Calculated properties

- F on O's site in amorphous InGaZnO4 (cooled at 3 K/ps), charge -1, as a fluoride ion, with two electrons trapped near it, with F bonded to Ga at 1.96 Å, Ga at 2.26 Å, Ga at 2.28 Å: r²SCAN (remark: a learned potential made the glass; in a larger cell the conduction band may take its electrons) highest harmonic wavenumber of the defect's atoms, with the host held 366 cm-1, Bader charge of that F -0.81 e